Simulation summary

DFT-PBEsol run on α-cristobalite SiO2(101) slab bearing 4.9 single silanols (≡Si-OH) per square nanometer of surface, band of the C-C stretch of CH bonded to two C and Ru (mixed with the bend of CH bonded to two C and Ru; scissor of CH2 bonded to two C; the higher in wavenumber of 2 such; one mode per cell) at the reacting site after the step Ru(chd)(CO)3 → Ru(chd)(CO)2* + CO (chd = 1,3-cyclohexadiene), 1.6 nm² cell (remark: not checked against measurements; the product may have lower forms) finished: infrared intensity (per cell, field normal to the surface) = 0.0 km/mol